Compound, Space group, System, Theory, Result
titanium monosulfide, #187, "(11-20)-plane biaxial strain: +2.4%, cell clamped out of plane", GGA-PBEsol, electronic DOS in a window of about ±0.2 eV centered on the Fermi energy 0.185 states/eV per atom; mean magnitude of the group velocity on the Fermi surface 2.068 10⁵ m/s; strain energy 19.37 meV atom⁻¹; mean in-plane normal stress in the tension-positive convention 8.640 GPa
La2Mn2O5, Pbam, +3% shear strain between [001] and [010], HSE06 hybrid DFT, computed band gap Eg 0.00 eV